We ran PET-OMAD-S+D3(BJ) (machine-learned potential) on K4ZnAs2 (No. 166) and found that its formation energy from the elements is -0.41 eV per atom.